DFT results

DFT (r2SCAN) gives ScFeCo4 (F-43m) a free-carrier plasma frequency of 4.16 eV, a root-mean-square Fermi velocity of 2.97 ×10⁵ m/s, a product of resistivity and mean free path of 11.1 ×10⁻¹⁶ Ω m² and a transport spin polarisation of 41 %.
DFT (r2SCAN) predicts that Au2Pd8Rh (C2/m) has a free-carrier plasma frequency of 4.89 eV, a root-mean-square Fermi velocity of 3.79 ×10⁵ m/s, a product of resistivity and mean free path of 10.9 ×10⁻¹⁶ Ω m², a minimum plasma frequency of 4.73 eV, an ωp,max of 5.02 eV and a ρ × λ (best axis) of 9.94 ×10⁻¹⁶ Ω m².
DFT (r2SCAN) predicts that Co2MgLa2 (P4/mbm) has a free-carrier plasma frequency of 2.03 eV, a root-mean-square Fermi velocity of 2.64 ×10⁵ m/s, a product of resistivity and mean free path of 34.7 ×10⁻¹⁶ Ω m², a minimum plasma frequency of 1.98 eV, an ωp,max of 2.05 eV and a ρ × λ (best axis) of 32.5 ×10⁻¹⁶ Ω m².
DFT (r2SCAN) gives Ir9Y2La (R-3m) a free-carrier plasma frequency of 3.04 eV, a root-mean-square Fermi velocity of 2.54 ×10⁵ m/s, a product of resistivity and mean free path of 14.5 ×10⁻¹⁶ Ω m², a minimum plasma frequency of 2.95 eV, an ωp,max of 3.23 eV and a ρ × λ (best axis) of 13.9 ×10⁻¹⁶ Ω m².